Computed values

We ran r²SCAN on monoclinic Mg2Au6Sn in C2/m and found that its plasma frequency ω_p is 6.21 eV, its rms electron group velocity at E_F is 9.77 ×10⁵ m/s, its bulk resistivity × electron mean free path is 13.2 ×10⁻¹⁶ Ω m², its ω_p,min is 5.97 eV, its plasma frequency along the direction where it is highest is 6.57 eV and its ρ_0λ along the best axis is 11.6 ×10⁻¹⁶ Ω m².
We ran r²SCAN on Ac3Al5SnO14 in P321 and found that its theoretical band gap is 4.54 eV.
We ran r²SCAN on rhombohedral BaPt2CuZn4 in R-3m and found that its EFG V_zz (Ba) is -11.7 ×10²¹ V/m², its (V_xx − V_yy)/V_zz at the Ba site is 0.00, its Ba NQCC (absolute value) is 67.0 MHz, its highest ν_NQR(Ba) is 33.5 MHz, its EFG V_zz (Cu) is 1.71 ×10²¹ V/m² and its (V_xx − V_yy)/V_zz at the Cu site is 0.00.
When FeCo7 in P4/mmm is calculated with r²SCAN, the wavelength of the reflectance dip is 440 nm and the R_min at the reflectivity dip is 52 %.